Relaxed structures from a DFT study of interstitial C near the interface of Al2O3 on 4H-SiC(0001)

They can include metastable forms and reference structures, such as a clean host or a free molecule. Learned potentials proposed many of the starting structures, and made any amorphous part.

A periodic cell (Al50C76H4O81Si75, charge -1, net moment 1 μB), relaxed in r2SCAN:
286
Lattice="11.0974 0 0 -0.4268 11.0892 0 0.2194 0.2714 24.2736" pbc="T T T"
C 6.391 6.724 0.123
C 8.194 0.859 0.172
C 10.309 3.122 0.207
C 7.291 3.791 0.199
C 4.264 4.474 0.191
C 0.414 8.228 0.224
C 5.588 9.744 0.244
C 0.029 0.116 0.305
C 5.175 1.565 0.34
C 8.647 8.931 0.267
C 2.621 10.485 0.294
C 2.22 2.342 0.364
C 1.264 5.277 0.364
C 9.427 6.023 0.42
C 3.401 7.524 0.446
Si 8.592 2.577 0.801
Si 7.676 5.512 0.835
Si 4.708 6.211 0.81
Si 6.851 8.448 0.757
Si 6.501 0.346 0.86
Si 0.45 1.871 0.855
Si 5.595 3.318 0.85
Si 1.672 7.039 0.93
Si 0.869 9.924 0.857
Si 8.983 10.711 0.883
Si 3.49 1.096 0.995
Si 2.614 4.079 0.972
Si 10.679 4.779 1.041
Si 9.885 7.73 1.004
Si 3.938 9.245 0.951
C 8.584 2.561 2.735
C 4.724 6.242 2.741
C 6.878 8.46 2.705
C 6.462 0.34 2.766
C 3.465 1.078 2.838
C 0.476 1.827 2.763
C 5.59 3.298 2.762
C 2.594 4.048 2.833
C 7.699 5.513 2.755
C 1.708 6.984 2.826
C 3.885 9.227 2.816
C 0.904 9.952 2.763
C 9 10.681 2.776
C 10.694 4.768 2.878
C 9.861 7.728 2.856
Si 1.743 0.582 3.409
Si 9.853 1.329 3.386
Si 6.881 2.065 3.383
Si 3.896 2.816 3.429
Si 0.89 3.534 3.448
Si 8.971 4.273 3.417
Si 6.005 5.021 3.396
Si 3.024 5.776 3.423
Si 8.133 7.231 3.398
Si 5.173 7.965 3.375
Si 2.17 8.713 3.419
Si 10.287 9.462 3.418
Si 7.296 10.18 3.386
Si 4.336 10.937 3.433
Si 0.03 6.496 3.481
C 1.748 0.572 5.301
C 9.858 1.319 5.292
C 6.873 2.051 5.288
C 3.89 2.797 5.316
C 0.898 3.526 5.329
C 8.991 4.269 5.312
C 6.013 5.012 5.295
C 3.032 5.755 5.316
C 8.142 7.227 5.298
C 5.167 7.963 5.284
C 2.177 8.705 5.313
C 10.291 9.454 5.307
C 7.298 10.174 5.287
C 4.318 10.925 5.314
C 0.038 6.485 5.351
Si 6.453 0.321 5.918
Si 3.459 1.065 5.924
Si 0.469 1.798 5.93
Si 8.571 2.543 5.924
Si 5.602 3.288 5.923
Si 2.608 4.026 5.938
Si 10.705 4.755 5.944
Si 7.717 5.504 5.927
Si 4.741 6.242 5.928
Si 1.751 6.978 5.946
Si 9.851 7.725 5.93
Si 6.868 8.454 5.924
Si 3.89 9.194 5.926
Si 0.9 9.934 5.931
Si 9.003 10.679 5.915
C 6.446 0.309 7.801
C 3.461 1.055 7.806
C 0.478 1.787 7.814
C 8.571 2.533 7.814
C 5.606 3.281 7.809
C 2.612 4.013 7.824
C 10.712 4.744 7.826
C 7.73 5.499 7.809
C 4.745 6.233 7.817
C 1.755 6.96 7.829
C 9.858 7.719 7.806
C 6.869 8.447 7.81
C 3.889 9.186 7.819
C 0.906 9.917 7.813
C 9.005 10.671 7.802
Si 8.142 0.8 8.436
Si 5.175 1.55 8.422
Si 2.189 2.284 8.443
Si 10.283 3.011 8.435
Si 4.324 4.506 8.444
Si 9.435 5.995 8.445
Si 0.47 8.188 8.447
Si 8.574 8.943 8.441
Si 2.609 10.421 8.446
Si 10.721 11.143 8.432
Si 7.309 3.788 8.457
Si 1.325 5.232 8.459
Si 6.454 6.72 8.459
Si 3.463 7.459 8.454
Si 5.597 9.674 8.459
C 8.126 0.785 10.331
C 5.178 1.551 10.29
C 2.201 2.277 10.35
C 10.275 2.987 10.313
C 4.328 4.49 10.34
C 9.454 6 10.314
C 6.461 6.709 10.342
C 3.456 7.446 10.347
C 0.48 8.166 10.336
C 8.573 8.939 10.317
C 2.612 10.421 10.345
C 10.73 11.119 10.315
C 7.32 3.797 10.372
C 1.326 5.204 10.364
C 5.592 9.661 10.362
Si 3.491 1.056 10.944
Si 0.478 1.763 10.9
Si 8.56 2.505 10.894
Si 5.62 3.263 10.928
Si 2.624 3.998 10.945
Si 10.685 4.725 10.944
Si 4.76 6.223 10.95
Si 3.884 9.167 10.947
Si 0.911 9.882 10.946
Si 9.003 10.654 10.906
Si 6.413 0.301 10.969
Si 7.779 5.543 11.032
Si 1.75 6.922 10.957
Si 9.858 7.719 10.953
Si 6.875 8.425 11.004
H 0.515 1.713 12.373
H 4.725 6.196 12.441
O 10.56 4.641 12.525
O 9.089 10.713 12.54
O 6.212 0.366 12.605
O 3.64 1.118 12.618
O 8.451 2.437 12.553
O 5.606 3.154 12.595
O 2.775 3.981 12.62
O 1.831 6.869 12.612
O 9.753 7.874 12.605
O 6.917 8.287 12.603
O 3.792 9.25 12.594
O 0.903 9.678 12.586
O 7.975 5.707 12.657
Al 4.282 10.811 13.478
Al 4.006 2.822 13.555
Al 8.111 7.393 13.555
Al 6.909 2.292 13.728
Al 9.359 4.026 13.657
Al 2.018 8.442 13.662
Al 10.179 9.396 13.679
Al 9.596 0.992 13.769
Al 2.591 5.359 13.936
O 10.353 2.565 14.129
O 10.509 11.07 14.415
O 7.985 0.973 14.585
O 5.141 1.84 14.613
O 7.738 3.712 14.568
O 8.707 8.872 14.605
O 2.732 10.07 14.583
O 3.983 4.312 14.687
O 2.889 7.027 14.707
O 0.482 8.702 14.728
O 2.079 1.636 14.814
O 1.286 4.497 14.923
Al 1.133 11.009 14.862
Al 0.745 2.744 15.037
O 9.769 5.139 15.042
O 5.187 10.376 15.095
O 7.665 6.758 15.238
Al 7.964 5.056 15.738
Al 6.71 11.107 15.747
Al 0.146 5.439 15.942
Al 3.848 9.525 16.026
Al 4.775 1.292 16.249
Al 8.181 8.336 16.216
Al 4.513 4.285 16.368
Al 2.83 7.072 16.476
Al 0.392 8.586 16.54
O 11.046 2.276 16.608
O 0.952 6.852 16.566
O 0.659 10.584 16.595
O 6.289 4.266 16.761
O 4.545 7.934 16.751
O 6.438 1.297 16.87
O 2.324 8.791 16.863
O 7.377 9.946 16.871
O 3.499 11.019 16.977
O 4.042 2.686 17.083
O 3.28 5.399 17.116
O 9.746 8.473 17.126
O 8.934 5.011 17.326
Al 0.317 0.845 17.576
O 0.407 4.608 17.552
Al 10.117 3.475 17.722
O 7.304 7.406 17.683
Al 6.9 2.824 17.754
Al 2.028 10.319 17.879
O 8.614 2.556 18.052
Al 5.633 7.74 18.128
Al 1.998 4.873 18.275
O 1.911 0.903 18.406
Al 8.596 6.392 18.362
Al 3.316 1.967 18.549
O 9.712 11.121 18.506
Al 7.094 10.29 18.642
O 0.567 9.123 18.702
Al 9.843 9.093 18.939
O 5.532 9.432 18.87
O 10.756 2.522 19.172
O 2.398 3.358 19.164
O 5.159 6.291 19.24
O 4.607 1.106 19.374
Al 9.241 1.379 19.381
O 6.186 3.329 19.372
O 9.747 7.22 19.395
O 2.853 9.814 19.438
O 7.467 0.781 19.477
O 2.129 6.044 19.533
O 8.149 9.304 19.596
O 7.987 5.523 19.766
Al 6.342 5.02 19.906
Al 4.44 10.416 19.942
Al 1.548 8.803 20.092
Al 1.048 2.796 20.203
Al 3.758 6.532 20.433
Al 5.954 1.861 20.544
Al 9.275 6.369 20.934
O 10.163 9.61 20.952
O 9.83 1.146 21.128
O 1.668 1.337 21.105
O 2.487 7.676 21.072
O 0.636 4.205 21.173
O 5.454 0.295 21.424
Al 1.506 5.895 21.4
O 5.083 7.485 21.447
Al 8.447 9.218 21.404
Al -0.152 11.218 21.501
O 4.519 2.652 21.58
O 3.316 5.26 21.574
O 10.985 6.967 21.631
O 7.975 7.464 21.626
C 4.876 8.867 21.59
O 6.336 5.099 21.749
O 1.254 9.626 21.703
O 7.405 2.387 21.776
O 9.217 4.821 22.021
Al 3.252 1.415 22.076
O 7.477 10.538 22.062
Al 2.953 9.12 22.261
Al 8.542 1.076 22.403
Al 6.499 6.837 22.401
Al 7.636 4.02 22.489
Al 4.008 4.057 22.616
Al -0.086 8.562 22.564
Al 5.813 10.227 22.552
Al 10.813 4.277 22.71
O 3.002 10.912 23.044
O 9.311 9.019 23.134
O 11.148 0.39 23.167
O 2.716 2.749 23.18
O 1.148 5.363 23.21
O 3.253 7.816 23.344
H 5.41 1.821 23.519
H 9.714 6.356 23.608

A periodic cell (Al50C76H4O81Si75), relaxed in r2SCAN:
286
Lattice="11.0974 0 0 -0.4268 11.0892 0 0.2194 0.2714 24.2736" pbc="T T T"
C 8.167 0.816 0.165
C 10.311 3.085 0.236
C 7.301 3.761 0.239
C 4.262 4.442 0.191
C 0.43 8.2 0.242
C 5.56 9.632 0.206
C 0.04 0.085 0.28
C 5.159 1.521 0.328
C 6.458 6.657 0.275
C 3.397 7.517 0.294
C 8.672 8.916 0.303
C 2.571 10.482 0.296
C 2.195 2.338 0.381
C 1.275 5.241 0.403
C 9.441 5.981 0.453
Si 6.469 0.271 0.819
Si 8.589 2.531 0.817
Si 4.711 6.191 0.784
Si 6.866 8.404 0.811
Si 0.44 1.836 0.881
Si 5.591 3.275 0.852
Si 7.711 5.454 0.933
Si 1.688 7.011 0.903
Si 3.901 9.209 0.913
Si 0.856 9.9 0.893
Si 8.984 10.694 0.873
Si 3.474 1.077 0.989
Si 2.619 4.054 1.013
Si 9.9 7.694 1.018
Si 10.687 4.74 1.071
C 6.446 0.295 2.741
C 8.579 2.523 2.749
C 4.706 6.22 2.724
C 6.884 8.436 2.732
C 3.45 1.055 2.835
C 0.468 1.795 2.783
C 5.58 3.266 2.763
C 7.71 5.468 2.816
C 1.725 6.96 2.803
C 3.864 9.198 2.789
C 0.89 9.921 2.786
C 9.002 10.665 2.772
C 2.595 4.018 2.861
C 10.694 4.734 2.902
C 9.86 7.698 2.868
Si 1.733 0.552 3.424
Si 9.846 1.299 3.406
Si 6.869 2.025 3.378
Si 3.89 2.783 3.445
Si 5.993 4.99 3.401
Si 3.021 5.75 3.433
Si 8.135 7.199 3.424
Si 5.159 7.941 3.369
Si 2.161 8.685 3.423
Si 10.275 9.436 3.431
Si 7.292 10.159 3.388
Si 4.32 10.905 3.42
Si 0.887 3.502 3.47
Si 8.973 4.23 3.453
Si 0.036 6.468 3.481
C 1.733 0.543 5.315
C 9.844 1.291 5.309
C 6.856 2.02 5.288
C 3.876 2.766 5.329
C 0.886 3.497 5.348
C 8.981 4.234 5.338
C 5.994 4.983 5.301
C 3.016 5.728 5.325
C 8.131 7.198 5.315
C 5.149 7.935 5.28
C 2.159 8.674 5.314
C 10.271 9.426 5.318
C 7.283 10.151 5.289
C 4.299 10.895 5.308
C 0.028 6.458 5.354
Si 6.433 0.293 5.92
Si 3.443 1.036 5.933
Si 0.455 1.771 5.946
Si 8.553 2.51 5.94
Si 5.586 3.257 5.932
Si 7.7 5.473 5.939
Si 4.724 6.214 5.934
Si 9.838 7.697 5.94
Si 6.851 8.429 5.923
Si 3.87 9.165 5.924
Si 0.881 9.904 5.937
Si 8.984 10.652 5.927
Si 2.595 3.998 5.952
Si 10.693 4.728 5.96
Si 1.735 6.949 5.955
C 6.419 0.282 7.806
C 3.438 1.03 7.816
C 0.456 1.763 7.829
C 8.545 2.505 7.83
C 5.585 3.253 7.822
C 2.592 3.986 7.84
C 10.69 4.721 7.843
C 7.705 5.471 7.825
C 4.721 6.203 7.822
C 1.727 6.931 7.837
C 9.833 7.691 7.817
C 6.843 8.421 7.811
C 3.857 9.156 7.816
C 0.879 9.886 7.82
C 8.978 10.645 7.813
Si 8.113 0.776 8.446
Si 5.15 1.524 8.435
Si 10.257 2.987 8.447
Si 3.433 7.425 8.449
Si 8.546 8.916 8.445
Si 5.564 9.643 8.447
Si 2.579 10.397 8.447
Si 10.696 11.118 8.433
Si 2.168 2.259 8.46
Si 7.282 3.759 8.474
Si 4.303 4.476 8.461
Si 1.303 5.203 8.476
Si 9.409 5.972 8.459
Si 6.426 6.696 8.461
Si 0.441 8.158 8.458
C 8.089 0.765 10.345
C 5.148 1.525 10.308
C 10.245 2.969 10.327
C 9.418 5.982 10.335
C 6.425 6.689 10.349
C 3.414 7.403 10.335
C 8.533 8.919 10.329
C 5.538 9.625 10.343
C 2.57 10.399 10.347
C 10.697 11.099 10.311
C 2.173 2.255 10.376
C 7.287 3.772 10.397
C 4.304 4.458 10.363
C 1.298 5.174 10.383
C 0.439 8.135 10.355
Si 0.446 1.74 10.903
Si 8.533 2.488 10.915
Si 3.824 9.119 10.916
Si 0.867 9.858 10.94
Si 8.972 10.64 10.895
Si 6.373 0.256 10.959
Si 3.463 1.033 10.96
Si 5.591 3.23 10.973
Si 2.602 3.975 10.982
Si 10.656 4.707 10.957
Si 7.738 5.521 11.032
Si 4.724 6.196 10.954
Si 1.715 6.89 10.972
Si 9.813 7.702 10.979
Si 6.821 8.412 10.987
H 0.458 1.681 12.38
H 4.686 6.189 12.447
O 10.527 4.664 12.54
O 9.084 10.722 12.53
O 6.16 0.22 12.588
O 3.624 1.083 12.641
O 8.466 2.439 12.581
O 5.584 3.108 12.642
O 1.796 6.843 12.632
O 6.834 8.32 12.605
O 3.66 9.16 12.557
O 0.817 9.653 12.582
O 2.765 3.977 12.66
O 7.905 5.721 12.661
O 9.665 7.893 12.653
Al 4.174 10.705 13.398
Al 8.036 7.377 13.501
Al 10.182 9.455 13.648
Al 9.607 1.065 13.717
Al 3.959 2.795 13.66
Al 9.37 4.05 13.701
Al 1.963 8.449 13.663
Al 6.903 2.308 13.824
Al 2.589 5.405 13.936
O 10.364 2.607 14.165
O 10.532 11.128 14.373
O 7.962 0.886 14.488
O 8.435 9.125 14.535
O 2.664 10.129 14.532
O 7.762 3.73 14.616
O 5.218 1.883 14.707
O 2.897 7.075 14.708
O 0.393 8.658 14.739
O 2.109 1.785 14.767
O 3.953 4.352 14.755
O 5.181 10.115 14.805
Al 6.99 10.323 14.783
Al 1.157 11.154 14.826
O 1.281 4.593 14.955
Al 0.749 2.863 15.061
O 9.781 5.175 15.083
O 7.723 6.834 15.22
Al 7.975 5.113 15.761
Al 0.157 5.523 15.987
Al 3.912 9.537 15.96
Al 8.131 8.374 16.244
Al 4.941 1.368 16.35
Al 4.487 4.389 16.436
Al 2.891 7.146 16.476
O 7.14 9.902 16.509
O 11.056 2.437 16.648
O 1.038 6.891 16.639
Al 0.422 8.608 16.569
O 0.668 10.725 16.551
O 6.29 4.368 16.763
O 4.575 7.94 16.774
O 2.365 8.887 16.782
O 3.59 11.072 16.868
O 9.747 8.444 17.015
O 6.455 1.307 17.218
O 4.137 2.771 17.159
O 3.286 5.52 17.271
O 8.902 5.105 17.352
Al 0.344 0.981 17.546
O 0.363 4.749 17.636
O 7.315 7.489 17.731
Al 2.046 10.477 17.746
Al 6.888 2.973 17.807
Al 10.081 3.604 17.776
O 8.585 2.654 18.066
Al 6.746 10.837 18.058
Al 5.652 7.927 18.195
O 1.969 1.127 18.293
Al 1.891 5.213 18.413
Al 8.635 6.495 18.396
O 0.592 9.056 18.544
O 10.244 0.28 18.605
Al 3.322 2.194 18.613
O 5.39 9.69 18.631
Al 9.93 9.116 18.902
C 8.031 9.627 19.045
O 2.382 3.603 19.218
O 10.628 2.746 19.296
O 2.684 10.026 19.308
Al 9.171 1.511 19.431
O 6.144 3.556 19.404
O 4.585 1.238 19.515
O 5.37 6.588 19.544
O 9.766 7.319 19.452
O 7.323 1.022 19.629
O 1.693 6.473 19.682
Al 4.284 10.527 19.686
O 8.117 5.562 19.811
Al 1.756 8.479 19.814
Al 6.447 5.206 19.987
O 7.464 9.157 20.102
Al 1.018 2.891 20.15
Al 5.979 2.087 20.47
O 3.315 8.173 20.656
O 10.053 9.72 20.879
O 1.523 1.386 21.024
Al 9.426 6.326 20.964
Al 4.408 6.961 21.086
O 9.631 1.212 21.229
O 0.714 4.224 21.228
Al 1.528 5.852 21.439
O 4.504 10.336 21.44
Al 11.143 0.243 21.452
O 1.295 9.222 21.502
O 4.432 2.591 21.629
O 3.432 5.51 21.612
Al 8.493 9.157 21.601
O -0.05 6.888 21.737
O 6.425 5.181 21.822
O 7.211 2.4 21.868
O 8.303 7.357 21.875
O 5.693 7.907 21.944
O 9.268 4.715 22.033
Al 2.988 1.475 22.119
Al 2.983 9.373 22.063
O 7.314 10.421 22.161
Al 8.284 1.012 22.422
Al 7.667 4.004 22.547
Al 5.759 9.656 22.502
Al 3.945 4.092 22.623
Al 6.842 6.792 22.634
Al 0.029 8.519 22.584
Al 10.855 4.225 22.753
O 2.751 10.994 23.045
O 0.366 0.333 23.124
O 3.421 8.049 23.144
O 2.589 2.842 23.181
O 1.223 5.297 23.247
O 9.42 9.155 23.173
H 5.356 1.787 23.507
H 9.697 6.298 23.639

A periodic cell (Al50C76H4O81Si75, charge -2), relaxed in r2SCAN:
286
Lattice="11.0974 0 0 -0.4268 11.0892 0 0.2194 0.2714 24.2736" pbc="T T T"
C 6.388 6.737 0.118
C 8.191 0.867 0.177
C 10.305 3.129 0.2
C 7.286 3.799 0.198
C 4.264 4.485 0.187
C 0.391 8.246 0.228
C 0.026 0.121 0.31
C 2.238 2.34 0.338
C 8.632 8.943 0.273
C 5.587 9.761 0.263
C 2.603 10.483 0.335
C 5.172 1.571 0.353
C 1.26 5.28 0.355
C 9.422 6.032 0.421
C 3.402 7.525 0.452
Si 0.458 1.878 0.828
Si 8.59 2.585 0.793
Si 5.589 3.327 0.847
Si 7.668 5.524 0.824
Si 4.707 6.219 0.799
Si 6.839 8.462 0.757
Si 6.502 0.352 0.866
Si 1.673 7.052 0.888
Si 3.935 9.251 0.945
Si 0.858 9.929 0.879
Si 8.979 10.72 0.886
Si 3.485 1.096 1.004
Si 2.614 4.081 0.955
Si 10.676 4.786 1.032
Si 9.874 7.742 1.004
C 8.58 2.566 2.734
C 4.719 6.247 2.739
C 6.871 8.465 2.711
C 6.458 0.347 2.775
C 3.463 1.082 2.848
C 0.477 1.831 2.751
C 5.586 3.304 2.764
C 2.59 4.049 2.824
C 7.694 5.518 2.753
C 1.695 6.986 2.814
C 3.879 9.224 2.817
C 0.891 9.953 2.781
C 8.993 10.687 2.781
C 10.689 4.771 2.873
C 9.85 7.733 2.859
Si 1.738 0.586 3.408
Si 9.851 1.335 3.378
Si 6.877 2.071 3.382
Si 3.892 2.82 3.427
Si 0.887 3.538 3.437
Si 8.966 4.278 3.41
Si 5.999 5.027 3.391
Si 3.014 5.783 3.408
Si 8.125 7.235 3.396
Si 5.167 7.967 3.374
Si 2.162 8.709 3.414
Si 10.278 9.465 3.422
Si 7.29 10.184 3.387
Si 4.331 10.936 3.431
Si 0.025 6.501 3.472
C 1.743 0.575 5.303
C 9.856 1.323 5.289
C 6.869 2.056 5.29
C 3.886 2.8 5.317
C 0.894 3.529 5.324
C 8.987 4.272 5.309
C 6.009 5.015 5.294
C 3.027 5.757 5.31
C 0.032 6.487 5.348
C 8.137 7.229 5.299
C 5.163 7.964 5.286
C 2.172 8.706 5.313
C 10.284 9.455 5.312
C 7.293 10.177 5.29
C 4.314 10.926 5.316
Si 6.449 0.324 5.916
Si 3.455 1.068 5.921
Si 0.466 1.802 5.927
Si 8.568 2.547 5.92
Si 5.598 3.292 5.921
Si 2.604 4.03 5.933
Si 10.701 4.759 5.938
Si 7.713 5.506 5.924
Si 4.736 6.244 5.923
Si 1.746 6.979 5.94
Si 9.846 7.726 5.927
Si 6.863 8.457 5.922
Si 3.885 9.195 5.923
Si 0.896 9.936 5.927
Si 8.999 10.682 5.914
C 6.444 0.312 7.801
C 3.458 1.057 7.805
C 0.476 1.789 7.813
C 8.568 2.535 7.813
C 5.603 3.283 7.809
C 2.609 4.015 7.822
C 10.71 4.746 7.823
C 7.727 5.501 7.808
C 4.741 6.234 7.815
C 1.753 6.961 7.826
C 9.854 7.72 7.804
C 6.866 8.449 7.809
C 3.886 9.187 7.818
C 0.903 9.919 7.811
C 9.003 10.674 7.802
Si 8.14 0.803 8.435
Si 5.172 1.552 8.421
Si 2.187 2.286 8.442
Si 10.28 3.013 8.432
Si 4.321 4.507 8.444
Si 9.433 5.996 8.441
Si 0.467 8.19 8.441
Si 8.572 8.944 8.438
Si 2.606 10.422 8.444
Si 10.72 11.145 8.43
Si 7.305 3.789 8.455
Si 1.323 5.234 8.458
Si 6.451 6.722 8.455
Si 3.46 7.46 8.45
Si 5.595 9.676 8.456
C 8.126 0.786 10.329
C 5.176 1.552 10.289
C 10.274 2.988 10.309
C 4.326 4.49 10.342
C 9.452 6 10.311
C 6.459 6.711 10.338
C 3.455 7.447 10.343
C 0.478 8.167 10.327
C 8.573 8.94 10.314
C 2.61 10.42 10.345
C 10.731 11.12 10.313
C 2.201 2.278 10.35
C 7.317 3.798 10.371
C 1.325 5.205 10.364
C 5.593 9.662 10.357
Si 3.49 1.054 10.944
Si 0.478 1.763 10.898
Si 8.56 2.507 10.892
Si 5.618 3.262 10.934
Si 10.684 4.726 10.943
Si 4.758 6.225 10.948
Si 9.858 7.719 10.949
Si 3.886 9.168 10.945
Si 0.909 9.879 10.945
Si 9.003 10.655 10.905
Si 6.414 0.301 10.967
Si 2.623 3.999 10.95
Si 7.776 5.545 11.029
Si 1.748 6.927 10.954
Si 6.875 8.426 11.002
H 0.514 1.713 12.37
H 4.725 6.2 12.439
O 8.455 2.441 12.548
O 10.556 4.638 12.523
O 9.094 10.712 12.537
O 6.217 0.366 12.602
O 3.643 1.11 12.615
O 5.603 3.145 12.6
O 2.775 3.975 12.626
O 7.968 5.714 12.65
O 1.82 6.882 12.603
O 9.759 7.87 12.599
O 6.922 8.29 12.599
O 3.809 9.249 12.588
O 0.899 9.665 12.583
Al 4.293 10.801 13.484
Al 3.997 2.793 13.569
Al 8.116 7.391 13.553
Al 6.916 2.285 13.725
Al 9.371 4.011 13.664
Al 2.01 8.427 13.673
Al 10.197 9.386 13.684
Al 9.611 0.979 13.772
Al 2.597 5.329 13.96
O 10.364 2.552 14.126
O 10.528 11.063 14.408
O 7.996 0.967 14.572
O 5.147 1.812 14.614
O 7.747 3.706 14.564
O 8.717 8.865 14.597
O 2.741 10.058 14.574
O 3.988 4.282 14.7
O 2.88 6.999 14.702
O 0.487 8.698 14.741
O 2.094 1.638 14.801
O 1.286 4.482 14.936
Al 1.147 11.007 14.881
Al 0.75 2.731 15.047
O 9.782 5.121 15.047
O 5.214 10.345 15.083
O 7.684 6.747 15.228
Al 7.977 5.047 15.745
Al 6.73 11.093 15.734
Al 0.15 5.424 15.967
Al 3.871 9.506 16.023
Al 8.2 8.331 16.215
Al 4.804 1.289 16.266
Al 4.531 4.271 16.382
Al 2.834 7.057 16.476
O 11.055 2.265 16.61
O 0.956 6.842 16.57
Al 0.402 8.581 16.568
O 0.668 10.596 16.606
O 4.547 7.891 16.71
O 6.316 4.256 16.752
O 2.334 8.784 16.845
O 7.429 9.953 16.849
O 6.475 1.292 16.862
O 3.514 11.013 16.944
O 4.081 2.674 17.11
O 3.287 5.379 17.109
O 9.755 8.46 17.127
O 8.959 5.003 17.331
Al 0.341 0.863 17.628
O 0.431 4.592 17.572
Al 10.15 3.457 17.75
O 7.313 7.393 17.662
Al 6.928 2.818 17.767
Al 2.054 10.321 17.861
O 8.643 2.553 18.095
Al 5.636 7.725 18.1
Al 2.028 4.857 18.297
O 1.957 0.9 18.405
Al 8.6 6.388 18.365
O 9.726 11.104 18.52
Al 3.369 1.946 18.593
Al 7.085 10.29 18.617
O 0.563 9.106 18.698
O 5.527 9.438 18.723
Al 9.841 9.094 18.959
O 10.825 2.461 19.164
O 2.438 3.345 19.18
O 5.157 6.292 19.225
O 4.663 1.052 19.386
Al 9.256 1.351 19.409
O 6.2 3.336 19.357
O 9.738 7.224 19.401
O 2.863 9.788 19.381
O 7.463 0.769 19.494
O 2.147 6.054 19.522
O 8.134 9.312 19.589
O 7.979 5.528 19.765
Al 6.329 5.03 19.908
Al 4.472 10.274 19.979
Al 1.572 8.818 20.085
Al 1.103 2.769 20.235
Al 5.942 1.883 20.549
Al 3.779 6.578 20.467
Al 9.254 6.389 20.946
O 10.137 9.613 20.966
O 9.841 1.139 21.146
O 1.739 1.318 21.12
O 2.441 7.666 21.088
O 0.636 4.198 21.161
Al 1.511 5.917 21.395
Al 8.4 9.25 21.407
O 4.547 2.771 21.503
O 5.051 7.516 21.451
C 4.778 9.012 21.51
Al -0.085 11.207 21.518
O 5.249 0.452 21.605
O 3.3 5.288 21.581
O 7.95 7.486 21.623
O 6.33 5.123 21.747
O 10.954 6.963 21.653
O 1.243 9.636 21.686
O 7.407 2.398 21.774
O 9.206 4.828 22.019
Al 3.472 1.345 22.056
O 7.393 10.566 22.052
Al 2.971 9.092 22.312
Al 8.529 1.073 22.404
Al 6.448 6.882 22.378
Al 7.622 4.038 22.483
Al -0.115 8.582 22.547
Al 4.007 4.078 22.598
Al 5.706 10.255 22.563
Al 10.806 4.284 22.693
O 9.275 9.039 23.137
O 2.906 10.878 23.113
O 11.124 0.364 23.175
O 2.818 2.695 23.17
O 1.145 5.348 23.204
O 3.079 7.721 23.385
H 5.423 1.829 23.532
H 9.712 6.369 23.609
